Relaxed structures from a DFT study of O on N's site next to a vacancy of Al in AlN (P63mc)

They can include metastable forms, forms that only their symmetry keeps from distorting, and reference structures, such as a clean host or a free molecule. Many lattices were held, and may come from another functional. Learned potentials proposed many of the starting structures, and made any amorphous part.

A supercell with the defect (35 Al, 35 N and 1 O atoms, charge -1, net moment 1 μB), relaxed in r2SCAN:
71
Lattice="-7.7678 -2.6908 -4.9789 7.7678 2.6908 -4.9789 4.6607 -8.0725 4.9789" pbc="T T T"
N -1.55 -0.9 -8.054
N 1.561 -0.902 -8.054
Al 0.003 -1.79 -7.458
O -1.56 -4.215 -5.67
N 1.526 -4.487 -5.567
N -3.107 -1.783 -5.566
N 0.008 -1.785 -5.557
N 3.111 -1.801 -5.564
N 4.669 0.867 -5.558
N 4.628 -4.504 -5.535
Al 1.516 -6.303 -4.981
Al 4.663 -6.288 -4.975
Al -3.106 -3.566 -4.976
Al -0.003 -3.584 -4.979
Al 3.091 -3.601 -4.978
Al -1.554 -0.894 -4.971
Al 1.564 -0.898 -4.971
Al 4.661 -0.901 -4.961
Al 6.205 1.796 -4.98
N -4.671 -6.278 -3.063
N 1.562 -6.277 -3.071
N 4.672 -6.292 -3.082
N 7.765 -6.29 -3.091
N -3.097 -3.585 -3.093
N -0.018 -3.589 -3.093
N 3.093 -3.584 -3.084
N 6.218 -3.574 -3.093
N -1.558 -0.896 -3.071
N 1.553 -0.902 -3.069
N 4.655 -0.901 -3.06
N 7.769 -0.893 -3.064
N -1.576 -6.274 -2.858
Al -3.091 -7.17 -2.482
Al -0.031 -7.161 -2.522
Al 3.109 -7.171 -2.489
Al 6.224 -7.174 -2.482
Al -4.648 -4.488 -2.485
Al -1.56 -4.514 -2.475
Al 1.544 -4.491 -2.493
Al 4.678 -4.481 -2.531
Al 7.765 -4.485 -2.451
Al -3.115 -1.789 -2.475
Al -0.007 -1.797 -2.487
Al 3.104 -1.801 -2.487
Al 6.215 -1.798 -2.503
Al 9.318 -1.804 -2.484
Al 4.657 0.904 -2.487
N 4.47 -4.597 -0.667
N -1.544 -9.867 -0.589
N 0.025 -7.183 -0.582
N 3.115 -7.183 -0.588
N 6.224 -7.191 -0.584
N 7.896 -4.568 -0.647
N -1.552 -4.453 -0.557
N 1.541 -4.471 -0.59
N 10.893 -4.486 -0.579
N 0.009 -1.789 -0.585
N 3.128 -1.79 -0.584
Al -1.55 -6.28 -0.067
Al 0.005 -8.957 0.003
Al 1.558 -6.278 -0.003
Al 4.684 -6.306 0.027
Al 7.771 -6.246 -0.006
Al -0.006 -3.578 0.015
Al 3.091 -3.57 0.032
Al 1.56 -0.888 0.004
N 1.561 -6.269 1.885
N 4.659 -6.289 1.913
N 7.771 -6.288 1.903
Al 3.096 -7.17 2.506
Al 6.22 -7.169 2.493

A supercell with the defect (35 Al, 35 N and 1 O atoms, charge -1, net moment 1 μB), relaxed in HSE06:
71
Lattice="-7.7678 -2.6908 -4.9789 7.7678 2.6908 -4.9789 4.6607 -8.0725 4.9789" pbc="T T T"
N -1.548 -0.901 -8.053
N 1.562 -0.902 -8.053
Al 0.005 -1.789 -7.457
O -1.562 -4.212 -5.672
N 1.526 -4.488 -5.566
N -3.105 -1.782 -5.565
N 0.009 -1.784 -5.556
N 3.112 -1.801 -5.564
N 4.672 0.865 -5.557
N 4.627 -4.505 -5.527
Al 1.514 -6.308 -4.983
Al 4.664 -6.29 -4.976
Al -3.105 -3.563 -4.975
Al -0.003 -3.584 -4.98
Al 3.088 -3.6 -4.979
Al -1.554 -0.894 -4.971
Al 1.566 -0.898 -4.971
Al 4.662 -0.9 -4.96
Al 6.206 1.796 -4.981
N -4.669 -6.277 -3.062
N 1.564 -6.277 -3.071
N 4.673 -6.294 -3.082
N 7.766 -6.291 -3.089
N -3.095 -3.584 -3.092
N -0.018 -3.589 -3.093
N 3.091 -3.582 -3.085
N 6.219 -3.573 -3.093
N -1.556 -0.894 -3.071
N 1.553 -0.901 -3.069
N 4.655 -0.901 -3.058
N 7.772 -0.893 -3.063
N -1.575 -6.274 -2.853
Al 4.676 -4.482 -2.557
Al -3.086 -7.167 -2.475
Al -0.033 -7.159 -2.522
Al 3.109 -7.172 -2.49
Al 6.226 -7.174 -2.482
Al -4.645 -4.486 -2.484
Al -1.56 -4.518 -2.472
Al 1.542 -4.492 -2.495
Al -3.113 -1.788 -2.473
Al -0.007 -1.797 -2.487
Al 3.104 -1.8 -2.487
Al 6.216 -1.797 -2.507
Al 9.32 -1.805 -2.482
Al 4.657 0.905 -2.487
Al 7.769 -4.485 -2.444
N 4.45 -4.607 -0.681
N -1.54 -9.866 -0.589
N 0.029 -7.185 -0.58
N 3.118 -7.181 -0.588
N 6.226 -7.19 -0.583
N 7.894 -4.565 -0.643
N -1.551 -4.451 -0.553
N 1.541 -4.471 -0.59
N 10.898 -4.487 -0.578
N 0.012 -1.789 -0.585
N 3.13 -1.789 -0.583
Al -1.546 -6.279 -0.074
Al 0.007 -8.956 0.005
Al 1.558 -6.279 -0.001
Al 4.686 -6.32 0.032
Al 7.776 -6.24 -0.007
Al -0.006 -3.578 0.015
Al 3.077 -3.563 0.036
Al 1.561 -0.886 0.004
N 1.564 -6.268 1.885
N 4.661 -6.287 1.914
N 7.773 -6.288 1.904
Al 3.096 -7.17 2.508
Al 6.224 -7.168 2.493

A supercell with the defect (35 Al, 35 N and 1 O atoms, charge -1, net moment 1 μB), relaxed in PBEsol:
71
Lattice="-7.7678 -2.6908 -4.9789 7.7678 2.6908 -4.9789 4.6607 -8.0725 4.9789" pbc="T T T"
N -1.555 -0.898 -8.055
N 1.554 -0.9 -8.056
Al -0.003 -1.79 -7.461
O -1.558 -4.23 -5.661
N 1.529 -4.485 -5.571
N 4.639 -4.495 -5.567
N -3.112 -1.793 -5.564
N 0.003 -1.787 -5.561
N 3.103 -1.797 -5.57
N 4.662 0.871 -5.559
Al 1.542 -6.285 -4.969
Al 4.667 -6.278 -4.978
Al -3.116 -3.581 -4.983
Al 0 -3.581 -4.984
Al 3.097 -3.596 -4.983
Al -1.559 -0.899 -4.972
Al 1.554 -0.893 -4.975
Al 4.651 -0.904 -4.964
Al 6.201 1.8 -4.981
N -4.679 -6.277 -3.072
N 1.568 -6.274 -3.067
N 4.67 -6.285 -3.087
N 7.762 -6.287 -3.088
N -3.101 -3.59 -3.096
N -0.017 -3.59 -3.097
N 3.094 -3.583 -3.092
N 6.21 -3.579 -3.087
N -1.563 -0.901 -3.069
N 1.548 -0.902 -3.073
N 4.652 -0.905 -3.062
N 7.758 -0.896 -3.063
N -1.555 -6.278 -2.875
Al -3.108 -7.18 -2.521
Al -0.003 -7.175 -2.515
Al 3.117 -7.168 -2.48
Al 6.214 -7.172 -2.483
Al -4.658 -4.491 -2.493
Al -1.559 -4.495 -2.482
Al 1.55 -4.485 -2.485
Al 4.666 -4.481 -2.457
Al 7.757 -4.481 -2.462
Al -3.12 -1.792 -2.48
Al -0.009 -1.797 -2.489
Al 3.098 -1.805 -2.488
Al 6.208 -1.805 -2.497
Al 9.316 -1.802 -2.493
Al 4.658 0.897 -2.485
N -1.548 -9.869 -0.591
N 0.014 -7.183 -0.584
N 3.105 -7.199 -0.584
N 6.214 -7.186 -0.585
N 4.509 -4.565 -0.632
N 7.917 -4.568 -0.634
N -1.564 -4.466 -0.57
N 1.517 -4.469 -0.588
N 10.891 -4.481 -0.584
N -0.002 -1.79 -0.586
N 3.114 -1.793 -0.588
Al 0 -8.964 0.001
Al -1.556 -6.285 -0.041
Al 1.56 -6.274 -0.01
Al 4.666 -6.263 0.001
Al 7.757 -6.264 0.004
Al -0.015 -3.581 0.014
Al 3.111 -3.599 0.003
Al 1.555 -0.894 0
N 1.554 -6.273 1.884
N 4.655 -6.296 1.905
N 7.769 -6.293 1.907
Al 3.094 -7.172 2.496
Al 6.211 -7.173 2.49

A supercell with the defect (35 Al, 35 N and 1 O atoms, charge -1, net moment 1 μB), relaxed in RPBE:
71
Lattice="-7.7678 -2.6908 -4.9789 7.7678 2.6908 -4.9789 4.6607 -8.0725 4.9789" pbc="T T T"
N -1.555 -0.897 -8.056
N 1.553 -0.899 -8.057
Al -0.003 -1.79 -7.462
O -1.558 -4.252 -5.651
N 1.531 -4.486 -5.572
N 4.644 -4.492 -5.574
N -3.112 -1.794 -5.564
N 0.003 -1.789 -5.561
N 3.103 -1.797 -5.57
N 4.661 0.871 -5.559
Al 1.541 -6.287 -4.972
Al 4.667 -6.276 -4.978
Al -3.117 -3.584 -4.984
Al 0.002 -3.584 -4.984
Al 3.1 -3.597 -4.985
Al -1.559 -0.898 -4.973
Al 1.554 -0.892 -4.976
Al 4.651 -0.905 -4.966
Al 6.2 1.801 -4.982
N -4.68 -6.276 -3.072
N 1.569 -6.274 -3.068
N 4.671 -6.281 -3.086
N 7.763 -6.284 -3.087
N -3.102 -3.591 -3.096
N -0.016 -3.591 -3.097
N 3.097 -3.585 -3.092
N 6.211 -3.581 -3.082
N -1.563 -0.902 -3.07
N 1.548 -0.903 -3.073
N 4.654 -0.906 -3.062
N 7.756 -0.897 -3.063
N -1.555 -6.28 -2.905
Al -3.11 -7.181 -2.53
Al 0 -7.178 -2.524
Al 3.118 -7.167 -2.48
Al 6.214 -7.171 -2.483
Al -4.659 -4.491 -2.493
Al -1.559 -4.494 -2.487
Al 1.552 -4.485 -2.485
Al -3.12 -1.793 -2.481
Al -0.009 -1.798 -2.489
Al 3.098 -1.806 -2.489
Al 6.208 -1.808 -2.493
Al 9.315 -1.803 -2.494
Al 4.658 0.896 -2.486
Al 4.667 -4.48 -2.443
Al 7.756 -4.479 -2.449
N -1.548 -9.869 -0.59
N 0.01 -7.181 -0.591
N 3.105 -7.198 -0.584
N 6.214 -7.185 -0.585
N 4.526 -4.551 -0.617
N 7.9 -4.555 -0.619
N -1.564 -4.473 -0.575
N 1.516 -4.47 -0.588
N 10.893 -4.48 -0.585
N -0.003 -1.792 -0.586
N 3.113 -1.794 -0.588
Al 0 -8.963 0
Al -1.556 -6.287 -0.03
Al 1.558 -6.274 -0.011
Al 4.666 -6.256 -0.001
Al 7.756 -6.258 0.001
Al -0.016 -3.583 0.012
Al 3.113 -3.601 0.001
Al 1.554 -0.895 0
N 1.552 -6.274 1.885
N 4.655 -6.297 1.904
N 7.769 -6.295 1.906
Al 3.094 -7.173 2.495
Al 6.21 -7.174 2.489
